Computed values

Formula	Symmetry	System	Method	Wire-grid polarisation extinction ratio for 365 nm light [dB]	Wire-grid transmission for the passed polarisation at 365 nm [%]
Rh2Sr	Fd-3m, No. 227	-	Meep, on r²SCAN	22.4	65
Ni2ErP2	I4/mmm, No. 139	-	Meep, on r²SCAN+rVV10	26.9	65
VPd6Al	Fm-3m	gap: HSE06, wavelength: 365, period: 100, width: 30, height: 150	Meep, on r²SCAN	28.2	69
Ti2GeN	P63/mmc	-	Meep, on r²SCAN	27.0	65
spinel Co3Se4	Fd-3m	gap: own, wavelength: 365, period: 100, width: 30, height: 150	Meep, on r²SCAN+rVV10	26.0	66
RuZnLaSrO6	Pc, No. 7	-	Meep, on r²SCAN with the gap of HSE06	5.6	86
Tb3Ir3Ga8	Immm	-	Meep, on r²SCAN	34.4	65
TaTiCrO6	P4_2nm, No. 102	-	Meep, on r²SCAN with the gap of HSE06	0.3	96